## bare W(110) surface, reaction [C3H8N]* + HfCl4 → Cl* + [C3H8N]HfCl3* at a full inhibitor layer of trimethylamine (bound by NMe3 → C3H8N* + ½ H2; 3.4 per nm²), 1.48 nm² cell, gas at 10 Pa
transition-state theory on rev-vdW-DF2//r²SCAN+rVV10 results
remark: not checked against measurements; a product has no bond to the surface, and might desorb; includes a rearrangement of the surface; the product can fall back, so it assumes a further step that takes 1 s; the top may be a constrained point on the way into the layer; with estimated vibrations
log10 of the net rate per site in s⁻¹, ignoring competing reactions (150 °C): -8.3
log10 of the net rate per site in s⁻¹, ignoring competing reactions (250 °C): -9.4
log10 of the net rate per site in s⁻¹, ignoring competing reactions (350 °C): -10.1

## SiOCH, modeled as methylated amorphous SiO2 with 2.8 Si-CH3 and 1.4 OH per nm², reaction CF3COOH → C2HO2F3(CH3)* (in which the surface's Si-C bond parts, with what it took from the surface in brackets), 1.45 nm² cell, gas at 10 Pa
transition-state theory on rev-vdW-DF2//r²SCAN+rVV10 results
remark: this method missed its lab check on sticking probabilities; one patch of a glass that a learned potential made; the slab may have a lower form; with estimated vibrations
log10 of the net rate per site in s⁻¹, ignoring competing reactions (150 °C): -25.3
log10 of the net rate per site in s⁻¹, ignoring competing reactions (250 °C): -20.7
log10 of the net rate per site in s⁻¹, ignoring competing reactions (350 °C): -17.6
log10 of the net rate per site in s⁻¹, ignoring competing reactions (450 °C): -15.3

## a-HfO2 slab with 6.7 surface OH per nm², reaction Hf(NMe2)4 → Hf(NMe2)3* + NMe2* (Hf(NMe2)4 = tetrakis(dimethylamido)hafnium), 1.19 nm² cell, gas at 10 Pa
transition-state theory on ωB97M-V//r²SCAN+rVV10 results
remark: r2SCAN+rVV10 missed its lab check on sticking probabilities; crowded by its periodic images; includes a rearrangement of the surface; one patch of a glass that a learned potential made; the product can fall back, so it assumes a further step that takes 1 s; with estimated vibrations
log10 of the net rate per site in s⁻¹, ignoring competing reactions (150 °C): -11.0
log10 of the net rate per site in s⁻¹, ignoring competing reactions (250 °C): -9.1
log10 of the net rate per site in s⁻¹, ignoring competing reactions (350 °C): -10.3
log10 of the net rate per site in s⁻¹, ignoring competing reactions (450 °C): -11.7

## amorphous Si3N4, surface groups: 4.3 NH2/nm² + 4.3 NH/nm², reaction [CH3O3S]* + Hf(NMe2)4 → NMe2* + [CH3O3S]Hf(NMe2)3 (Hf(NMe2)4 = tetrakis(dimethylamido)hafnium) at a full inhibitor layer of methanesulfonic acid (bound by MeSO3H + NH2* → CH3SO3* + NH3; 3.4 per nm²), 1.16 nm² cell, gas at 10 Pa
transition-state theory on ωB97M-V//r²SCAN+rVV10 results
remark: not checked against measurements; a higher saddle may lie on the way; an unconfirmed saddle; its edge-sharing tetrahedra may be unusually reactive; one patch of a glass that a learned potential made; the slab has a lower form; with estimated vibrations
log10 of the net rate per site in s⁻¹, ignoring competing reactions (150 °C): -39.9
log10 of the net rate per site in s⁻¹, ignoring competing reactions (250 °C): -33.6
log10 of the net rate per site in s⁻¹, ignoring competing reactions (350 °C): -29.3

## TiN(100) (clean surface), reaction [C2H5O]* + Hf(NMe2)4 → NMe2* + [C2H5O]Hf(NMe2)3 (Hf(NMe2)4 = tetrakis(dimethylamido)hafnium) at a full inhibitor layer of ethanol (bound by EtOH → C2H5O* + ½ H2; 6.7 per nm²), 1.78 nm² cell, gas at 10 Pa
transition-state theory on rev-vdW-DF2//r²SCAN+rVV10 results
remark: not checked against measurements; from a constrained structure, not a true saddle; the final products' energy is unknown; with estimated vibrations
log10 of the net rate per site in s⁻¹, ignoring competing reactions (150 °C): -54.6
log10 of the net rate per site in s⁻¹, ignoring competing reactions (250 °C): -45.6
log10 of the net rate per site in s⁻¹, ignoring competing reactions (350 °C): -39.4

## bare Ru(0001) surface, reaction CoCp(CO)2 → Co(C5H5)(CO)* + CO* (CoCp(CO)2 = dicarbonyl(cyclopentadienyl)cobalt) at a full inhibitor layer of bis(dimethylamino)dimethylsilane (bound by SiMe2(NMe2)2 → SiC6H17N2* + ½ H2; 1.9 per nm²), less one molecule per cell,, 1.57 nm² cell, gas at 10 Pa
transition-state theory on rev-vdW-DF2//r²SCAN+rVV10 results
remark: not checked against measurements; from a constrained structure, not a true saddle; the product can fall back, so it assumes a further step that takes 1 s; with estimated vibrations
log10 of the net rate per site in s⁻¹, ignoring competing reactions (150 °C): 4.2
log10 of the net rate per site in s⁻¹, ignoring competing reactions (250 °C): 3.9
log10 of the net rate per site in s⁻¹, ignoring competing reactions (350 °C): 3.5

## bare Cu(111) surface, reaction [C5HF6O2]* + HfCp(NMe2)3 → NMe2* + [C5HF6O2]Hf(C5H5)(NMe2)2* (HfCp(NMe2)3 = (cyclopentadienyl)tris(dimethylamido)hafnium) at a full inhibitor layer of hexafluoroacetylacetone (enol) (bound by Hhfac → C5HO2F6* + ½ H2; 2.7 per nm²), 1.48 nm² cell, gas at 10 Pa
transition-state theory on r²SCAN+rVV10 results
remark: not checked against measurements; from a constrained structure, not a true saddle; the final products' energy is unknown; with estimated vibrations
log10 of the net rate per site in s⁻¹, ignoring competing reactions (150 °C): -21.5
log10 of the net rate per site in s⁻¹, ignoring competing reactions (250 °C): -17.9
log10 of the net rate per site in s⁻¹, ignoring competing reactions (350 °C): -15.4

## hydroxylated m-ZrO2(-111) with 4.5 bridging OH/nm², reaction O-H* + MoOF4 → O-MoOF3* + HF, 1.33 nm² cell, gas at 10 Pa
transition-state theory on rev-vdW-DF2//r²SCAN+rVV10 results
remark: this method missed its lab check on sticking probabilities; a lower path may exist; includes a rearrangement of the surface; other bonds change too
log10 of the net rate per site in s⁻¹, ignoring competing reactions (150 °C): 4.2
log10 of the net rate per site in s⁻¹, ignoring competing reactions (250 °C): 4.2
log10 of the net rate per site in s⁻¹, ignoring competing reactions (350 °C): 4.2
log10 of the net rate per site in s⁻¹, ignoring competing reactions (450 °C): 4.2